Task: estimate the HSE06 result for Ge2Sn2Se3Te in Amm2.
Answer: hole eff. mass (directional harmonic avg.) 0.147 m_e

Task: estimate the rVV10 result for a free-standing 2D crystal of SnLa₂I₂ in P-3m1 (2 layers) (remark: doubtful: the gap is so narrow that the bands may be inverted).
Answer: hole eff. mass (directional harmonic avg.) 0.524 m_e

Q: What does PBEsol give for ScKSeTe in R3m?
A: The hole eff. mass (directional harmonic avg.) is 0.299 m_e, the Voigt–Reuss–Hill shear modulus is 23.42 GPa, the polycrystalline Young's modulus (Hill) is 58.30 GPa, the second-order elastic constant C11 is 73.05 GPa and the second-order elastic constant C12 is 20.49 GPa.

Q: What does r2SCAN+D3(BJ)-ATM give for a free-standing 2D crystal of ordered YOBr₀.₅I₀.₅ in P4mm (1 layer)?
A: The hole eff. mass (directional harmonic avg.) is 0.499 m_e.